| compound | space group | method | result |
|---|---|---|---|
| monoclinic FePd2Cu2 | C2/m | r2SCAN meta-GGA | elastic constant (C44) 80.5 GPa; elastic constant (C55) 48.3 GPa; elastic constant (C66) 92.0 GPa; elastic constant (C15) 27.1 GPa; elastic constant (C25) -9.2 GPa; elastic constant (C35) -21.0 GPa |
| cesium silver antimony chloride double perovskite | - | r²SCAN+rVV10 | elastic constant (C11) 55.1 GPa; elastic constant (C12) 20.8 GPa; elastic constant (C44) 10.0 GPa |
| Mg2GeO4 | Fddd | r2SCAN meta-GGA | elastic constant (C11) 167 GPa; elastic constant (C12) 53.4 GPa; elastic constant (C13) 97.9 GPa; elastic constant (C22) 278 GPa; elastic constant (C23) 40.6 GPa; elastic constant (C33) 286 GPa |
| δ′-niobium nitride | P63/mmc | r2SCAN meta-GGA | elastic constant (C11) 618 GPa; elastic constant (C12) 223 GPa; elastic constant (C13) 164 GPa; elastic constant (C33) 668 GPa; elastic constant (C44) 210 GPa |
| tetragonal Cu4HfS4 | I-42m | r2SCAN meta-GGA | elastic constant (C11) 131 GPa; elastic constant (C12) 51.3 GPa; elastic constant (C13) 61.4 GPa; elastic constant (C33) 111 GPa; elastic constant (C44) 35.6 GPa; elastic constant (C66) 47.7 GPa |
| Ba3SnNb2O9 | P-3m1 | r2SCAN meta-GGA | elastic constant (C11) 192 GPa; elastic constant (C12) 73.5 GPa; elastic constant (C13) 70.7 GPa; elastic constant (C33) 136 GPa; elastic constant (C44) 36.0 GPa; elastic constant (C14) -0.8 GPa |
| monoclinic Ag2GaSe2S | Cc | r2SCAN meta-GGA | elastic constant (C11) 78.4 GPa; elastic constant (C12) 51.0 GPa; elastic constant (C13) 46.1 GPa; elastic constant (C22) 83.0 GPa; elastic constant (C23) 46.8 GPa; elastic constant (C33) 82.2 GPa |
| orthorhombic ThMoB4 | Cmmm | r2SCAN meta-GGA | elastic constant (C44) 211 GPa; elastic constant (C55) 212 GPa; elastic constant (C66) 213 GPa |